[r2SCAN meta-GGA] MgCo3Ga2 (space group P4/mmm): worst-axis resistivity scaling figure of merit ρ_0 × λ = 21.3 ×10⁻¹⁶ Ω m²
[r2SCAN meta-GGA] La8Rh3IrAu4 (space group R-3m): worst-axis resistivity scaling figure of merit ρ_0 × λ = 27.3 ×10⁻¹⁶ Ω m²
[r2SCAN meta-GGA] Cr3Sn2Se6 (space group C2/m): worst-axis resistivity scaling figure of merit ρ_0 × λ = 65.9 ×10⁻¹⁶ Ω m², degree of transport spin polarisation = 89 %
[r2SCAN meta-GGA] La₂NiGa₇ (space group #115): worst-axis resistivity scaling figure of merit ρ_0 × λ = 41.0 ×10⁻¹⁶ Ω m²
[r²SCAN+rVV10] indium(I) sulfide (space group #157): worst-axis resistivity scaling figure of merit ρ_0 × λ = 148 ×10⁻¹⁶ Ω m²
[r2SCAN meta-GGA] Mg3Ni2Ga9 (space group Immm): worst-axis resistivity scaling figure of merit ρ_0 × λ = 20.5 ×10⁻¹⁶ Ω m²
[r2SCAN meta-GGA] WFePd₆ (space group #123): worst-axis resistivity scaling figure of merit ρ_0 × λ = 45.6 ×10⁻¹⁶ Ω m²
[r2SCAN meta-GGA] YNiZn (space group #51): worst-axis resistivity scaling figure of merit ρ_0 × λ = 25.9 ×10⁻¹⁶ Ω m²
[r2SCAN meta-GGA] Pt₁₂In₃Bi (space group #123): worst-axis resistivity scaling figure of merit ρ_0 × λ = 47.8 ×10⁻¹⁶ Ω m²
[r2SCAN meta-GGA] FeNiGe4 (space group I4/mcm): worst-axis resistivity scaling figure of merit ρ_0 × λ = 25.6 ×10⁻¹⁶ Ω m²
[r2SCAN meta-GGA] Sr₃Zn₂Ga₄ (space group #187): worst-axis resistivity scaling figure of merit ρ_0 × λ = 184 ×10⁻¹⁶ Ω m²
[r2SCAN meta-GGA] YMnPt₆ (space group #123): worst-axis resistivity scaling figure of merit ρ_0 × λ = 11.6 ×10⁻¹⁶ Ω m², degree of transport spin polarisation = 2 %